Simulation summary

1. monolayer of MoS₂ to which 1.4 F per nm² have been added, recoil ejection of SF2 from the surface, COM kick to SF₂ along the outward normal, 3 S-Mo bonds to slab, group's S at depth 1.35 Å from topmost atom, A_cell = 1.40 nm², T = 0 K: r²SCAN molecular dynamics (remark: not checked against measurements; may be off, as the trajectory didn't conserve energy well) outward E_kin of SF₂ after escape (estimate for 2.554 eV recoil) 0.17 eV